DFT results

When trigonal AgTiS2 (space group P-3m1) is calculated with DFT-r2SCAN, the electronic DOS in a window of about ±0.2 eV centered on the Fermi energy is 0.650 states/eV per atom, the ⟨v_F⟩ is 3.203 10⁵ m/s, the ħω_p (directional average) is 3.511 eV, the unscreened plasma energy in the basal plane is 4.106 eV, the ħω_p,c is 1.802 eV and the product of resistivity and electron mean free path, averaged over directions is 14.49 10⁻¹⁶ Ω m².
When trigonal In3Sb2As (space group P3m1) is calculated with PBE+D3(BJ) (remark: doubtful), the electronic DOS in a window of about ±0.2 eV centered on the Fermi energy is 0.033 states/eV per atom.
When CoSi2 (Fm-3m) at ambient pressure is measured, the plasma energy is 5.8 eV (optical). We ran AM05 on fluorite-type CoSi2 (space group Fm-3m) (at 8 GPa) and found that its electronic DOS in a window of about ±0.2 eV centered on the Fermi energy is 0.322 states/eV per atom, its ⟨v_F⟩ is 7.771 10⁵ m/s, its ħω_p (directional average) is 6.642 eV and its product of resistivity and electron mean free path, averaged over directions is 8.980 10⁻¹⁶ Ω m².
We ran SCAN on CuAl (space group P2/m) and found that its electronic DOS in a window of about ±0.2 eV centered on the Fermi energy is 0.312 states/eV per atom.
When trigonal Hf2TiCN2 (space group P-3m1) (in the Hf2ZrCN2 lattice) is calculated with PW91, the electronic DOS in a window of about ±0.2 eV centered on the Fermi energy is 0.369 states/eV per atom.
We ran DFT-PBE on hexagonal WC (space group P-6m2) and found that its electronic DOS in a window of about ±0.2 eV centered on the Fermi energy is 0.144 states/eV per atom, its ħω_p (directional average) is 3.152 eV, its unscreened plasma energy in the basal plane is 3.176 eV, its ħω_p,c is 3.105 eV, its product of resistivity and electron mean free path, averaged over directions is 26.50 10⁻¹⁶ Ω m² and its product of resistivity and electron mean free path in the ab plane is 25.17 10⁻¹⁶ Ω m².
We ran DFT-r2SCAN on hexagonal VN (space group P-6m2) (in the TaN lattice) (remark: doubtful) and found that its electronic DOS in a window of about ±0.2 eV centered on the Fermi energy is 0.145 states/eV per atom.
When hcp Zn (space group P63/mmc) is calculated with DFT (LDA), the electronic DOS in a window of about ±0.2 eV centered on the Fermi energy is 0.194 states/eV per atom and the ⟨v_F⟩ is 14.60 10⁵ m/s.
We ran DFT-r2SCAN on α-MoB2 and found that its electronic DOS in a window of about ±0.2 eV centered on the Fermi energy is 0.475 states/eV per atom and its ⟨v_F⟩ is 6.714 10⁵ m/s.
When white tin (Sn) (ε_biax = +4.5% in the (001) plane, all other strains zero) is calculated with DFT-r2SCAN, the electronic DOS in a window of about ±0.2 eV centered on the Fermi energy is 0.501 states/eV per atom, the ⟨v_F⟩ is 12.62 10⁵ m/s, the ħω_p (directional average) is 8.754 eV, the unscreened plasma energy in the basal plane is 9.058 eV, the ħω_p,c is 8.112 eV and the product of resistivity and electron mean free path, averaged over directions is 8.790 10⁻¹⁶ Ω m².
We ran DFT-r2SCAN on Cu3Au-type PdCu3 (+0.8% (001) biaxial strain) and found that its electronic DOS in a window of about ±0.2 eV centered on the Fermi energy is 0.358 states/eV per atom, its ħω_p (directional average) is 7.143 eV, its unscreened plasma energy in the basal plane is 7.089 eV, its ħω_p,c is 7.249 eV, its product of resistivity and electron mean free path, averaged over directions is 8.114 10⁻¹⁶ Ω m² and its product of resistivity and electron mean free path in the ab plane is 8.110 10⁻¹⁶ Ω m².
We ran DFT-PBEsol on hexagonal TaP (space group P63/mmc) (in the VP lattice) and found that its electronic DOS in a window of about ±0.2 eV centered on the Fermi energy is 0.302 states/eV per atom, its ħω_p (directional average) is 4.032 eV, its unscreened plasma energy in the basal plane is 3.972 eV, its ħω_p,c is 4.149 eV, its product of resistivity and electron mean free path, averaged over directions is 16.59 10⁻¹⁶ Ω m² and its product of resistivity and electron mean free path in the ab plane is 16.66 10⁻¹⁶ Ω m².
We ran PBE+D3(BJ) on orthorhombic Ag3In (space group Pmm2) and found that its electronic DOS in a window of about ±0.2 eV centered on the Fermi energy is 0.286 states/eV per atom.
When fluorite-type PtSn2 is calculated with PBE+SOC, the electronic DOS in a window of about ±0.2 eV centered on the Fermi energy is 0.354 states/eV per atom and the ⟨v_F⟩ is 8.310 10⁵ m/s.
We ran DFT-PBEsol on tetragonal TaW2 (space group I4/mmm) and found that its electronic DOS in a window of about ±0.2 eV centered on the Fermi energy is 0.375 states/eV per atom, its ⟨v_F⟩ is 8.116 10⁵ m/s, its VRH shear modulus G is 128.7 GPa, its VRH Young's modulus is 335.7 GPa, its elastic stiffness c11 is 480.0 GPa and its elastic stiffness c12 is 189.3 GPa.
When B2 ScZn is calculated with DFT (LDA), the electronic DOS in a window of about ±0.2 eV centered on the Fermi energy is 0.995 states/eV per atom and the ⟨v_F⟩ is 3.195 10⁵ m/s.